Computed values

crystal & symmetry & case & theory & remark & result \\
\hline
Ti4GeSi7 & C2 & - & r²SCAN & - & volume 14.2 Å³ per atom \\
Cu3Zn2O5 & R-3m & - & PBE & - & density 6.766 g/cm³; mean distance to the nearest neighbour 2.139 Å; lattice constant a 3.034 Å; lattice constant c 37.07 Å; mean distance from the Cu site to its 6 nearest neighbours 2.144 Å \\
Sb2SeTe2 & - & nanosheet, -0.5% uniaxial strain along the shortest lattice vector & PBE+D3(BJ)+SOC & doubtful & ionization potential 5.32 eV \\
SrCoSiO4 & Pnma & - & r²SCAN & - & largest spin moment on one atom 2.690 μB \\
hcp palladium & - & under biaxial strain of -2% in the (10-10) plane & PET-OMAD-S (machine-learned potential) & - & energy relative to the unstrained cell 6.554 meV/atom; mean in-plane stress, positive in tension -3.706 GPa \\
HfTiSiGe & Pm & - & MACE-MPA-0 (machine-learned potential) & - & lowest optical phonon at the zone centre (negative if imaginary) 89.34 cm⁻¹ \\
IrPtGe2 & Pmn2_1 & under biaxial strain of -0.8% in the (001) plane & PBEsol & - & density of states within about 0.2 eV of the Fermi level 0.147 states/eV per atom; energy relative to the unstrained cell 2.070 meV/atom; mean in-plane stress, positive in tension -2.524 GPa \\
Na2Au2TeSe & P4mm & - & PBEsol & - & lattice constant a 4.341 Å; lattice constant c 7.249 Å; density 7.860 g/cm³; mean distance to the nearest neighbour 2.898 Å; shortest distance from Te to its first shell of neighbours 2.851 Å; longest distance from Te to its first shell of neighbours 3.160 Å \\